Simulation summary

1. hexagonal CuInSn [P6₃mc, #186]: AM05 volume 21 Å³ per atom
2. trigonal Ga₈P₄As₃Sb [P3m1, #156]: HISS+SOC computed smallest direct gap 0.480 eV, hole mass (harmonic mean over directions) 0.210 m_e
3. monoclinic PtCl₃I [C2/m, #12], -1.2% biaxial strain parallel to (001): r2SCAN+D3(BJ) computed band gap 0.6 eV
4. trigonal ordered ZnS₀.₅Te₀.₅ [P3m1, #156], ε_[0001] = +1.5%, uniaxial: r²SCAN lattice constant a 4.051 Å, lattice constant c 6.787 Å, density 4.999 g/cm³, mean distance to the nearest neighbour 2.425 Å, shortest distance from S to its first shell of neighbours 2.341 Å, longest distance from S to its first shell of neighbours 2.440 Å
5. chalcopyrite CdSnAs2 [I-42d], +3% uniaxial strain along [110]: LDA volume 27 Å³ per atom
6. monoclinic Ca₂HfZrP₄ [P2/m, #10]: PET-OMat-S (machine-learned potential) formation energy -1.3 eV per atom
7. tetragonal Ba₂TeH₂ [I4/mmm, #139]: AFQMC cohesive energy 3.391 eV/atom
8. Mg3NiO4 [Pm-3m], +3% uniaxial strain along [110], other dimensions held: HSE mean distance to the nearest neighbour 2.095 Å, shortest distance from Mg to its first shell of neighbours 2.095 Å, longest distance from Mg to its first shell of neighbours 2.127 Å